First-principles data

* CuIn₃Pd₁₂ (P4/mmm), Cd_In center (site 1 of 2), 1 in 6: r2SCAN+D3(BJ)-ATM+SOC near-Fermi-level density of states (DOS, window half-width ≈ 0.4 eV) 0.766 states/eV per atom
* La₆NOSn₂ (Fm3̄m), C_O center, 1 in 4: PBEsol (remark: doubtful) near-Fermi-level density of states (DOS, window half-width ≈ 0.4 eV) 0.674 states/eV per atom
* In₂NTi₆ (P4/mmm), Sn_Ti center (14-fold site), 16.7% Sn: rev-vdW-DF2 near-Fermi-level density of states (DOS, window half-width ≈ 0.4 eV) 1.127 states/eV per atom
* CGe₁₄Sn (P3m1), neutral V_Ge center (site 11 of 14), 48-atom cell: HSE12s near-Fermi-level density of states (DOS, window half-width ≈ 0.4 eV) 0.138 states/eV per atom
* copper(I) phosphide (P6₃cm), As_P center, 1 in 6: HISS near-Fermi-level density of states (DOS, window half-width ≈ 0.4 eV) 0.060 states/eV per atom
* Ag₄MgNiPd₃ (Imm2): BEEF-vdW near-Fermi-level density of states (DOS, window half-width ≈ 0.4 eV) 0.771 states/eV per atom, enthalpy of mixing ΔH_mix from the I4/mmm end members MgPd₄Ag₄ and MgNi₄Ag₄ 13.3 meV per atom
* NiAs-type titanium monosulfide, Se_S center, 4.17% Se: PBEsol near-Fermi-level density of states (DOS, window half-width ≈ 0.4 eV) 0.561 states/eV per atom
* Hf₂IrSi₂ (C2/m), Al_Si center, 1 in 12: r2SCAN+SOC near-Fermi-level density of states (DOS, window half-width ≈ 0.4 eV) 0.328 states/eV per atom
* Au5Cu6Zn (Immm), Hg substituting for Au (site 2 of 3), 1 in 15: PBEsol near-Fermi-level density of states (DOS, window half-width ≈ 0.4 eV) 0.298 states/eV per atom
* Bi₂Pd₃S₂ (I2₁3), Sn_Bi center, 1 in 8: r2SCAN+SOC near-Fermi-level density of states (DOS, window half-width ≈ 0.4 eV) 0.315 states/eV per atom
* CHf₂Si (P6₃/mmc): r2SCAN+D3(BJ)-ATM near-Fermi-level density of states (DOS, window half-width ≈ 0.4 eV) 0.338 states/eV per atom
* rock-salt titanium nitride (Fm3̄m): LDA (VWN) near-Fermi-level density of states (DOS, window half-width ≈ 0.4 eV) 0.422 states/eV per atom
* L12 NbRu₃: LDA near-Fermi-level density of states (DOS, window half-width ≈ 0.4 eV) 1.096 states/eV per atom
* Sc6PtTe2 (P31m), neutral Te vacancy, 27-atom cell: r2SCAN near-Fermi-level density of states (DOS, window half-width ≈ 0.4 eV) 1.048 states/eV per atom
* AuNPtSr₂ (P4/mmm): HSE06 near-Fermi-level density of states (DOS, window half-width ≈ 0.4 eV) 0.351 states/eV per atom
* AgIrScZr (F4̄3m), neutral Sc_Ag center, 32-atom cell: r2SCAN near-Fermi-level density of states (DOS, window half-width ≈ 0.4 eV) 0.790 states/eV per atom
* FeNbPd₁₄ (P4/mmm), neutral V_Pd center (site 3 of 5), 32-atom cell: r2SCAN near-Fermi-level density of states (DOS, window half-width ≈ 0.4 eV) 0.926 states/eV per atom, spin polarisation in the vicinity of the Fermi level -15.19 %, maximum spin magnetic moment on a single atom 3.610 μ_B
* C₃MoSi₃Ti₈ (P1), close pair: HSE06 near-Fermi-level density of states (DOS, window half-width ≈ 0.4 eV) 0.393 states/eV per atom
* TiTaAl2 (P4/mmm): r2SCAN+D3(BJ) near-Fermi-level density of states (DOS, window half-width ≈ 0.4 eV) 0.548 states/eV per atom
* Pt₄S₅Te₃ (Pm), neutral V_Pt center (site 1 of 4), 24-atom cell: HSE06 near-Fermi-level density of states (DOS, window half-width ≈ 0.4 eV) 0.214 states/eV per atom
* PbS₂Zn (P4/mmm): HSE06 near-Fermi-level density of states (DOS, window half-width ≈ 0.4 eV) 0.134 states/eV per atom
* S₂Se₂SnTi (Cm), neutral V_Se center (site 3 of 3), 36-atom cell: PBEsol near-Fermi-level density of states (DOS, window half-width ≈ 0.4 eV) 0.351 states/eV per atom
* Cu₂RhTi (P4/mmm): TASK near-Fermi-level density of states (DOS, window half-width ≈ 0.4 eV) 0.831 states/eV per atom
* CuRuSr₂Zn₆ (C2/m): LDA near-Fermi-level density of states (DOS, window half-width ≈ 0.4 eV) 0.475 states/eV per atom
* VMo3Ga2C2 (P3m1): HSEsol near-Fermi-level density of states (DOS, window half-width ≈ 0.4 eV) 0.457 states/eV per atom
* GeTa₂ (Pnma): r2SCAN-L near-Fermi-level density of states (DOS, window half-width ≈ 0.4 eV) 0.379 states/eV per atom
* Co₇Ge₆Ti₄ (Im3̄m), Sb_Ge center, 16.7% Sb: r2SCAN-L near-Fermi-level density of states (DOS, window half-width ≈ 0.4 eV) 0.901 states/eV per atom
* IrLa₆P₂Se₃ (P1̄): r2SCAN near-Fermi-level density of states (DOS, window half-width ≈ 0.4 eV) 0.536 states/eV per atom
* Rh₉Si₂Sn₃Y₃ (P6̄2m), neutral V_Rh center (12-fold site), 34-atom cell: PBEsol near-Fermi-level density of states (DOS, window half-width ≈ 0.4 eV) 0.338 states/eV per atom
* AuBi₃Cu₅Sn₃ (P3m1), Ag_Cu center (site 1 of 5), 1 in 15: r2SCAN near-Fermi-level density of states (DOS, window half-width ≈ 0.4 eV) 0.386 states/eV per atom
* Sc6PAs5 (C2/m): PBEsol near-Fermi-level density of states (DOS, window half-width ≈ 0.4 eV) 0.153 states/eV per atom
* Cr3Si (Pm-3n): LDA near-Fermi-level density of states (DOS, window half-width ≈ 0.4 eV) 0.690 states/eV per atom